r2SCAN+rVV10 gives BaFeC [P4/nmm, No. 129] a states at Fermi level of 0.55 per eV per atom and an unenhanced Sommerfeld coefficient of 3.90 mJ/(mol K²).

r2SCAN predicts that a defect pair of phosphorus at a substitutional site and phosphorus at a substitutional site in C [Fd-3m, No. 227] has a transition level above valence band (+2/+1) of 2.51 eV.

r2SCAN+rVV10 shifted to the HSE06 gap predicts that CsVS3 [P-1, No. 2] has a refractive index at 589 nm (at 43° from a) of 2.34, a refractive index at 589 nm (at 47° from a) of 2.67 and a refractive index at 589 nm (at 22° from b) of 2.97.

r2SCAN with spin–orbit coupling predicts that TiFeCoSn [F-43m] has an orbital moments (spins along c, Fe) of 0.034 μB and an orbital moments (spins along a, Fe) of 0.039 μB.

r2SCAN with spin–orbit coupling predicts that HfCo3Al2 [P-3m1] has a magnetic anisotropy constant of 0.23 MJ/m³ and a magnetic anisotropy energy of 0.037 meV per magnetic atom.

r2SCAN gives a neutral nickel monovacancy in Mn3Ni5 [Cmmm, No. 65] (Wyckoff 4e, x = 0.25, y = 0.25, z = 0, nickel-rich growth conditions) a unrelaxed formation energy of 1.91 eV.

r2SCAN with spin–orbit coupling predicts that mobile electrons in Mg4V2O9 [P-3c1, No. 165] (remark: The electrons are so heavy that they may hop rather than move in bands, which the calculation assumes) has a highest power factor over relaxation time (300 K) of 17 ×10¹⁰ W/(m K² s), a highest power factor over relaxation time (600 K) of 20 ×10¹⁰ W/(m K² s) and a highest power factor over relaxation time (900 K) of 19 ×10¹⁰ W/(m K² s).

r2SCAN+rVV10 predicts that ordered Hg0.75Cd0.25S [Pmn21, No. 31] has a rms displacement along one axis at 298 K (Hg) of 0.197 Å, a rms displacement along one axis at 298 K (Cd) of 0.152 Å and a rms displacement along one axis at 298 K (S) of 0.144 Å.

r2SCAN with spin–orbit coupling gives EuMgF4 [Cmcm, No. 63] an orbital moments (spins along a, Eu) of 0.004 μB and an orbital moments (spins along c, Eu) of 0.005 μB.

r2SCAN predicts that Na2PdAuIn4 [Amm2, No. 38] has a quadrupole coupling size (Au) of 265 MHz and a highest NQR line (Au) of 133 MHz.

HSE06 with spin–orbit coupling predicts that holes in the valence band of Ba2LaAuO6 [Fm-3m, No. 225] has a highest power factor over relaxation time (300 K) of 14 ×10¹⁰ W/(m K² s), a highest power factor over relaxation time (600 K) of 29 ×10¹⁰ W/(m K² s) and a highest power factor over relaxation time (900 K) of 37 ×10¹⁰ W/(m K² s).

r2SCAN gives Sc3InS6 [R3, No. 146] a hole polaron mass of 1.0 m_e.

r2SCAN with HSE06 band edges gives a vanadium atom occupying a zirconium lattice site in Ca2Zr3O8 [C2/m, No. 12] (Wyckoff position 4h (0, 0.26, 0.5), at the chemical potential limit most favourable to the defect) a formation energy with Fermi level at valence band top (charge +1) of -2.57 eV, a formation energy with Fermi level at valence band top (charge 0) of 0.31 eV, a formation energy with Fermi level at valence band top (charge -1) of 4.00 eV and a formation energy with Fermi level at valence band top (charge -2) of 8.67 eV.

HSE06 predicts that F on O's site next to N on O's site in alpha-quartz SiO2 [P3221] (remark: F_O–N_O(0) is lower with its parts further apart; the host may rearrange around F_O(0)) has a binding energy (positive if they attract) (between neutral defects) of 3.29 eV.

r2SCAN predicts that iridium-193 Mössbauer spectra of MgIrCuZn [Pmmm, No. 47] has a quadrupole splitting (Ir) of 1.55 mm/s, a field gradient Vzz (Ir) of 9.22 ×10²¹ V/m² and a field gradient's asymmetry (Ir) of 0.76.

r2SCAN predicts that YIrCu [Imma] has a field gradient Vzz (Ir) of -32.6 ×10²¹ V/m², a field gradient's asymmetry (Ir) of 0.50, a quadrupole coupling size (Ir) of 644 MHz and a highest NQR line (Ir) of 335 MHz.

r2SCAN+rVV10 predicts that I41md NbP(001) on I4/mmm Pt2Si(101) (remark: the work of separation and contact potential missed their lab checks) has a work of separation of 2.39 J/m² and a contact potential of -0.40 eV.

HSE06 with spin–orbit coupling predicts that electrons in Sr3AlHO4 [I4/mcm] has a Seebeck coefficient at 600 K (doping 1e+18 per cm³) of -765 μV/K, a Seebeck coefficient at 600 K (doping 1e+19 per cm³) of -567 μV/K, a Seebeck coefficient at 600 K (doping 1e+20 per cm³) of -369 μV/K and a Seebeck coefficient at 600 K (doping 1e+21 per cm³) of -176 μV/K.

r2SCAN predicts that Rh3PtSn [P-1, No. 2] has a field gradient Vzz (Pt) of 4.94 ×10²¹ V/m² and a field gradient's asymmetry (Pt) of 0.64.

r2SCAN gives Ca7IrN6 [Ibam] a field gradient Vzz (Ir) of 30.3 ×10²¹ V/m², a field gradient's asymmetry (Ir) of 0.15, a quadrupole coupling size (Ir) of 597 MHz and a highest NQR line (Ir) of 300 MHz.

r2SCAN predicts that c-Zr3N4 (300 K) has a frequency below which heat is carried (50%) of 99 cm-1 and a frequency below which heat is carried (90%) of 246 cm-1.

r2SCAN gives MgGa2S4 [I-4, No. 82] a hole polaron mass of 2.2 m_e.

r2SCAN predicts that CaLaIr2Zn [Imm2, No. 44] has a field gradient Vzz (Ir) of -36.0 ×10²¹ V/m², a field gradient's asymmetry (Ir) of 0.57, a quadrupole coupling size (Ir) of 711 MHz and a highest NQR line (Ir) of 374 MHz.

r2SCAN+rVV10 gives Fm-3m PbSe(100) on Pn-3m SiC2N4(100) a work of separation of 0.16 J/m², a shortest distance across of 3.21 Å and an interface dipole of 0.26 eV.

r2SCAN with HSE06 band edges predicts that a titanium-on-hafnium antisite defect in ordered Hf0.5Ti0.5O2 [I41/a, No. 88] (under the most favorable growth conditions for the defect) has a formation energy with Fermi level at valence band top (charge 0) of 0.67 eV, a formation energy with Fermi level at valence band top (charge -1) of 4.43 eV and a formation energy with Fermi level at valence band top (charge -2) of 8.78 eV.

r2SCAN with HSE06 band edges gives a vanadium atom occupying a lanthanum lattice site in La2O2Se [P-3m1, No. 164] an emission width at 300 K (hole capture at charge 0) of 0.62 eV.

r2SCAN with spin–orbit coupling gives holes in YBi2InO6 [P21/c] a highest power factor over relaxation time (600 K) of 27 ×10¹⁰ W/(m K² s) and a highest power factor over relaxation time (900 K) of 28 ×10¹⁰ W/(m K² s).

r2SCAN with spin–orbit coupling predicts that holes in the valence band of Na3ScF6 [P21/c, No. 14] (remark: The holes are so heavy that they may hop rather than move in bands, which the calculation assumes) has a highest power factor over relaxation time (300 K) of 4.2 ×10¹⁰ W/(m K² s), a highest power factor over relaxation time (600 K) of 5.5 ×10¹⁰ W/(m K² s) and a highest power factor over relaxation time (900 K) of 6.7 ×10¹⁰ W/(m K² s).

r2SCAN predicts that the 193Ir Mössbauer spectrum of CaLaIrCu [Amm2] has an isomer shift against Ir metal (Ir) of 2.31 mm/s, a quadrupole splitting (Ir) of -3.01 mm/s, a field gradient Vzz (Ir) of -17.2 ×10²¹ V/m² and a field gradient's asymmetry (Ir) of 0.92.

r2SCAN predicts that the 193Ir Mössbauer spectrum of Ta2IrPd6 [C2/m] has a quadrupole splitting (Ir) of -2.68 mm/s, a field gradient Vzz (Ir) of -17.0 ×10²¹ V/m² and a field gradient's asymmetry (Ir) of 0.37.

r2SCAN with spin–orbit coupling predicts that holes in the valence band of CsCOF3 [P21/c, No. 14] (remark: The holes are so heavy that they may hop rather than move in bands, which the calculation assumes) has a highest power factor over relaxation time (900 K) of 1.8 ×10¹⁰ W/(m K² s).

r2SCAN gives Mg2MnTcN4 [P2, No. 3] an energy above hull of 10 meV/atom, a cohesive energy of 4.71 eV/atom and a density of 5.62 g/cm³.